Simulation summary

Q: What does anisotropic Eliashberg theory in r2SCAN give for Sc$_3$SiS$_2$ in Immm?
A: The anisotropic Eliashberg T$_c$ (r2SCAN, with any spin-orbit correction) is 0.0 K.

Q: What does Boltzmann equation in r2SCAN+rVV10 give for Ag2MgSnTe4 in I-4 (temperature: 300)?
A: The mean κ$_{lat}$ at room temperature obtained by solving the phonon Boltzmann equation with r2SCAN force constants is 1.06 W m⁻¹ K⁻¹, the r2SCAN BTE phonon thermal conductivity κ$_{ph}$ in the direction of poorest heat conduction at room temperature is 1.04 W m⁻¹ K⁻¹, the anisotropy factor κ$_{lat}$(max)/κ$_{lat}$(min) at room temperature from the BTE with the r2SCAN meta-GGA is 1.04, the mean relative spectral width of the phonon modes at room temperature from Boltzmann transport theory at the r²SCAN level is 4.78 % and the ratio of coherence conductivity κ$_c$ to total lattice thermal conductivity κ$_L$ at room temperature (BTE with the r2SCAN functional) is 7.45 %.

Q: What does a learned potential give for BaBi$_2$ in Cmcm?
A: The energy of the lowest competing structure found in a search relative to this crystal (both relaxed with a machine-learning potential, not DFT) is -18 meV per atom.

Q: What does r2SCAN+U give for HgCo2O4 in Fd-3m?
A: The formation enthalpy is -1.0 eV atom⁻¹.